According to PBEsol, a (100)-oriented surface of intermetallic Co2Pt (space group C2/m) (film thickness 15.4 Å) has a net magnetization of 1.3 μB per atom.